Calculated properties

A substitutional vanadium impurity at the Ti site in O4 Ti1 Zn2 (P4_322) (on 1 of 4 sublattice sites) was studied in PBEsol, where its substitution energy equals 2.4 eV.